M08-HX predicts that N substituting for P in Ba4P2S (space group I41/amd) (1 in 8) has a theoretical largest energy gap near the Fermi level of 2.896 eV and a theoretical highest occupied to lowest unoccupied eigenvalue gap of 2.896 eV.
HSE06 hybrid DFT predicts that a Nb_Ti center in K2TiAs2 (space group Ibam) (1/6 substitution) (remark: doubtful) has a theoretical largest energy gap near the Fermi level of 0.473 eV.
PBE0 gives S substituting for Te (site 4 of 5) in Pb5Cd2Se2Te5 (space group Cm) (1 in 15) a theoretical largest energy gap near the Fermi level of 1.483 eV and a theoretical highest occupied to lowest unoccupied eigenvalue gap of 1.483 eV.
DD-RSH-CAM gives a neutral F interstitial in Cs3TeO4F (space group P-43m) (36-atom cell) a theoretical largest energy gap near the Fermi level of 6.981 eV, a theoretical highest occupied to lowest unoccupied eigenvalue gap of 6.981 eV, a total magnetization of the cell of 1 μ_B and a largest atomic spin magnetic moment of 0.784 μ_B.
HSE12s gives a Bi_Cd center (site 5 of 6) in MgCd6Se3Te4 (space group R3m) (1/18 substitution) a theoretical largest energy gap near the Fermi level of 0.528 eV, a theoretical highest occupied to lowest unoccupied eigenvalue gap of 0.406 eV, a total magnetization of the cell of 1 μ_B and a largest atomic spin magnetic moment of 0.392 μ_B.
DD-RSH-CAM gives monoclinic As2Se3 (space group P21/c) a theoretical largest energy gap near the Fermi level of 2.111 eV and a theoretical highest occupied to lowest unoccupied eigenvalue gap of 2.111 eV. When it is measured, the band gap is 1.8 eV.
HSE06 hybrid DFT gives a Li_In center in thortveitite-type In2Si2O7 (1/6 substitution) a theoretical largest energy gap near the Fermi level of 3.792 eV, a theoretical highest occupied to lowest unoccupied eigenvalue gap of 0.103 eV, a total magnetization of the cell of 2 μ_B and a largest atomic spin magnetic moment of 0.463 μ_B.
HSE06 hybrid DFT predicts that Mg2GeO4 (space group Fddd) has a theoretical largest energy gap near the Fermi level of 4.989 eV and a theoretical highest occupied to lowest unoccupied eigenvalue gap of 4.989 eV. Experiment gives Mg2GeO4 (spinel, Fd-3m) an optical gap of 5.1 eV (film, spectroscopic ellipsometry).